DFT results

[HSE06] fluorine incorporated in place of oxygen in the amorphous InGaZnO4 network, at an O site originally bonded to Ga at 1.86 Å, In at 2.17 Å, Zn at 2.18 Å, Zn at 2.19 Å (remark: a learned potential made the glass; not checked against measurements; one site in one model): trap depth Ec − Et (1+/1−) = -0.58 eV